According to DD-RSH-CAM, Zn3Mg3SiO8 (C2/m, monoclinic) has a calculated band gap of 6.22 eV.
At the DFT-PBEsol level, ZnRh2Nb (Fmmm, orthorhombic) shows a calculated band gap of 0.00 eV.
At the r²SCAN+D3(BJ)-ATM level, VAgGe (P4/nmm, tetragonal) (lattice fixed to that of MgVGe) shows a calculated band gap of 0.00 eV.
According to HSE12, AlNb (Fd-3m, cubic) has a calculated band gap of 0.00 eV.
According to r²SCAN+rVV10, Nb2Se3Te (P-6m2, hexagonal) has a calculated band gap of 0.00 eV.
According to DD-RSH-CAM, LiBF4 (Cmcm, orthorhombic) has a calculated band gap of 16.47 eV.
At the DFT (LDA) level, AuMgSb (F-43m, cubic) shows a calculated band gap of 0.00 eV.
At the GW (G0W0@HSE06) level, InAlN2 (R3m) (+0.8% biaxial strain in the (10-10) plane) shows a calculated band gap of 2.16 eV. In the lab, Al0.5In0.5N (alloy, wurtzite, P63mc) shows an optical gap of 2.56 eV (film, sputtered on sapphire, degenerate n-type 10^20-10^21 cm-3, Burstein-Moss shifted).
At the DFT-HSE06 level, WSi2 (P6422, hexagonal) (lattice fixed to that of MnSi2) shows a calculated band gap of 0.44 eV. As measured, WSi2 (hexagonal, P6222) has a band gap of 0.4 eV (film, from temperature dependence of resistivity, resistivity versus temperature).
At the DFT-PBEsol level, LaAcK2Te4 (P2/m, monoclinic) shows a calculated band gap of 1.62 eV.
At the DFT-r2SCAN level, AlInCa (P-62m, hexagonal) shows a calculated band gap of 0.00 eV.
At the DFT-HSE06 level, Zn3BeSeTe3 (Amm2, orthorhombic) shows a calculated band gap of 2.11 eV.
According to r²SCANh, Cd2OS (P3m1, trigonal) (under 1.5 GPa pressure) has a calculated band gap of 0.49 eV.
According to TASK, InMgRbF4 (I4mm, tetragonal) has a calculated band gap of 4.91 eV.
According to BEEF-vdW, Hf2Mo2CN2 (Imm2) has a calculated band gap of 0.00 eV.
According to DFT-HSE06, BiCdCaK2Sb (I212121, orthorhombic) has a calculated band gap of 0.93 eV.